| Formula | Symmetry | Method | Remark | Highest Γ-point phonon frequency [cm-1] |
|---|---|---|---|---|
| CdIn4As4Se | R3m | GGA-PBE | without LO-TO splitting | 211 |